DFT results

| formula | symmetry | functional | volume [Å³ per atom] |
|---|---|---|---|
| Mg3Te2S | Cc | DFT-PBEsol | 29.3 |